4H-SiC, Al_C center, k configuration on the C sublattice, M(q = +4) = 1 μ_B, M(q = +3) = 2 μ_B | HISS (remark: it has rearranged away from the named sites; the spin is unsure; one vibration describes it poorly; an unsure charge correction; such values missed their lab check) | Huang Rhys factor (charge +4, from the geometry of charge +3) 29 | effective phonon energy (charge +4, along the +4/+3 configuration coordinate) 34 meV | Huang Rhys factor (charge +3, from the geometry of charge +4) 31 | effective phonon energy (charge +3, along the +4/+3 configuration coordinate) 33 meV | emission width at 0 K (electron capture at charge +4) 0.26 eV
diamond cubic Si [#227], Si_i–As_Si pair, M_tot = 1 μ_B at q = 0, M_tot = 0 μ_B at q = -1 | DD-r²SCAN (remark: it has rearranged away from the named sites; one vibration describes it poorly; such values missed their lab check) | Huang Rhys factor (charge 0, from the geometry of charge -1) 12 | effective phonon energy (charge 0, along the 0/-1 configuration coordinate) 10 meV | Huang Rhys factor (charge -1, from the geometry of charge 0) 12 | effective phonon energy (charge -1, along the 0/-1 configuration coordinate) 10 meV
low quartz (SiO2), Va_Si–Zr_Si pair, spin state with total moment 0 μB for defect charge -2 and 1 μB for defect charge -3, metastable form of the defect at charge -2 | HISS (remark: it has rearranged away from the named sites; the same atoms are lower as another defect; a lower electronic state was found; one charge is never the lowest (negative U); an unsure charge correction; one vibration describes it poorly; such values missed their lab check) | Huang Rhys factor (charge -2, from the geometry of charge -3) 66 | effective phonon energy (charge -2, along the -2/-3 configuration coordinate) 53 meV | Huang Rhys factor (charge -3, from the geometry of charge -2) 300 | effective phonon energy (charge -3, along the -2/-3 configuration coordinate) 16 meV
zinc-blende GaSb [F-43m], vacancy of Sb, net spin 0 μB at charge +1 and 1 μB at charge 0 | HSE06 (remark: one charge is never the lowest (negative U); one vibration describes it poorly; such values missed their lab check) | Huang Rhys factor (charge +1, from the geometry of charge 0) 39 | effective phonon energy (charge +1, along the +1/0 configuration coordinate) 10 meV | Huang Rhys factor (charge 0, from the geometry of charge +1) 33 | effective phonon energy (charge 0, along the +1/0 configuration coordinate) 9 meV
monoclinic Ga2O3, H_i–S_O pair, O site with Ga coordination number 3 and average bond distance 1.91 Å, supercell moment 0 μB for charge +3, 1 μB for charge +2 | DD-r²SCAN (remark: a lower electronic state was found; one charge is never the lowest (negative U); the pair isn't bound at some charges; one vibration describes it poorly; from an extrapolated curve; such values missed their lab check) | Huang Rhys factor (charge +2, from the geometry of charge +3) 72